DFT results

At the LAK on r2SCAN geometries level, an O atom (bonded to 1 In and 2 Ga at 1.84 to 2.12 Å) in amorphous-phase InGaZnO₄ (sample 8, generated by quenching, no defect introduced) (remark: such values missed their lab check; a learned potential made the glass) shows an oxygen-17 quadrupolar coupling C_Q of -3.84 MHz. At the r2SCAN level, an O atom (bonded to 1 In and 3 Zn; 3.44 Å from the defect) at interstitial H (charge +1; as a hydroxyl; nearest metals Zn at 2.4 Å, Ga at 2.5 Å, Zn at 2.7 Å, Zn at 2.7 Å and Zn at 2.7 Å) in amorphous InGaZnO_x (In/Ga/Zn molar ratio 1/1/4) (remark: such values missed their lab check; a learned potential made the glass; includes a lasting rearrangement of the glass) shows an oxygen-17 quadrupolar coupling C_Q of 2.10 MHz and a quadrupolar asymmetry parameter ηQ of 0.12. At the LAK on r2SCAN geometries level, an O atom (bonded to 3 In and 1 Zn at 2.00 to 2.26 Å) in amorphous In-Ga-Zn oxide (In:Ga:Zn = 2:1:1) (defect-free, quenched sample 3) (remark: such values missed their lab check; a learned potential made the glass) shows an oxygen-17 quadrupolar coupling C_Q of 3.01 MHz.